At the HSE06+D3 level, AlBrI2 (space group Cm) shows a calculated maximum bandgap in the neighbourhood of the Fermi energy of 3.333 eV and a calculated energy gap between occupied and unoccupied states of 3.333 eV. At the DD-r2SCANH level, a sulfur dopant on a fluorine site (SF) in strontium chromium fluoride SrCrF4 (space group No. 140) (1 in every 16 substituted) shows a calculated maximum bandgap in the neighbourhood of the Fermi energy of 5.787 eV, a calculated energy gap between occupied and unoccupied states of 5.787 eV, a net spin magnetisation per cell of 15 μ_B and a largest on-site spin moment of 3.322 μ_B.